Simulation summary

formula, case, method, remark, core-level In 3d binding-energy shift (relative to its element's mean in the defect-free film) [eV]
melt-quenched amorphous InGaZnO₄ (quench rate 270 K/ps), "In atom (neighbours O at 2.17, 2.17, 2.17, 2.26, 2.28 and 2.32 Å; nearest metal Zn at 3.19 Å), defect-free, quenched sample 8", r²SCAN ΔSCF, not checked against measurements; a learned potential made the glass, -0.02
a-InGaZnO (In:Ga:Zn = 5:1:6), "In atom (neighbours O at 2.05, 2.13, 2.14, 2.18 and 2.19 Å; nearest metal Ga at 3.05 Å; 3.72 Å from the defect) at interstitial H (charge +1; as a hydroxyl; nearest metals Zn at 2.4 Å, Zn at 2.4 Å, In at 2.5 Å, Zn at 2.8 Å and In at 2.9 Å)", r²SCAN ΔSCF, "not checked against measurements; a learned potential made the glass; without the cell's charged background, about 0.2 eV higher per unit of positive charge", 0.08